According to B3LYP-D4/C-PCM with no outer waters, aqueous [Cr(C6H5O7)(H2O)3] (octahedral, quartet, ligand bound by 1 alcohol O and 2 carboxyl O, protonated at carboxyl O; ligand, in any protonation state: citrate) has a bond length from Cr to the ligand's alcohol O of 1.891 Å, a length of the shortest bond between Cr and a carboxyl O of the ligand of 1.938 angstrom, a longest Cr–O(carboxyl) bond length of 1.948 angstrom, a distance from Cr to the nearest coordinated water oxygen of 2.060 angstrom and a length of the longest chromium–water bond of 2.074 angstrom.